Calculated properties

amorphous WO3 with 4.1 OH/nm² (model of the native oxide on W), reaction MoCl5 → MoCl4* + Cl* at a full inhibitor layer of (dimethylamino)trimethylsilane (bound by SiMe3(NMe2) + H* → SiC3H9* + C2H7N; 2.7 per nm²), 1.46 nm² cell, gas at 10 Pa / transition-state theory on r2SCAN+rVV10 (remark: not checked against measurements; a higher saddle may lie on the way; a surface atom is drawn up, over an unknown barrier; an unconfirmed saddle; one patch of a glass that a learned potential made; with estimated vibrations) / log10 of the reverse rate constant in s⁻¹ at 400 °C: 5.1